DFT-r2SCAN gives W-for-Si substitutional defect at the coincidence heterointerface between C54 TiSi₂(001) and Si-terminated 3C-SiC(111) (energetically most stable site, solute density 1 per 0.59 nm², commensurate at 3:7 surface cells, rotated through 10.7°, SiC lattice strained by 1.6% and 1%, axes labelled so a < b < c) (remark: an idealized interface, with no sites tried inside the SiC) a closest W-Si separation at the solute atom of 2.43 angstrom, a closest W-Ti separation at the solute atom of 2.65 angstrom, a Bader charge of solute W of -0.11 e, a Hirshfeld magnetic moment of the W solute of 0.00 μB and a V_Voronoi of the W solute of 14.1 Å3.